When Ba$_2$LuBiO$_6$ (barium lutetium bismuth oxide) in Fm-3m is calculated with r²SCAN, the energy relative to the R-3 phase is 4.02 meV per atom.